crystal & space group & case & functional & largest screened d-shell local moment in the paramagnetic phase [μ_B] & highest instantaneous on-site magnetic moment of the d electrons [μ_B] \\
\hline
V5Si3 & P63/mcm & Cr substituting for V (8-fold site), 1 in 20 & PBEsol+DMFT & 0.441 & 1.947 \\